First-principles data

With r²SCAN, we obtain for a Ga atom (bonded to 4 O; 3.59 Å from the defect) at interstitial H (charge -1; as H on metal; nearest metals Ga at 1.6 Å, In at 1.9 Å, Ga at 2.9 Å, In at 3.3 Å and Ga at 3.4 Å) in non-crystalline In–Ga–Zn oxide with [In]:[Ga]:[Zn] = 2:3:1 (remark: not checked against measurements; a learned potential made the glass; usually not the lowest form at this charge; includes a lasting rearrangement of the glass; without the cell's charged background, about 0.2 eV higher per unit of positive charge; with the core hole its sign may differ) an initial-state Ga 1s core-level binding energy shift relative to the Ga average in the defect-free film of 0.45 eV and an initial-state Ga 1s core-level binding energy shift relative to the same atom in the defect-free structure of 0.10 eV. Calculations on the H_{As} defect in Al3InAs4 [P-43m] (chemically ordered alloy) with HSE06 (remark: a charge may not be stable) yield an ε(0/−) − Ev of 1.56 eV, an Ec − ε(0/−) of 0.59 eV, an ε(−/2−) − Ev of 1.75 eV and an Ec − ε(−/2−) of 0.40 eV.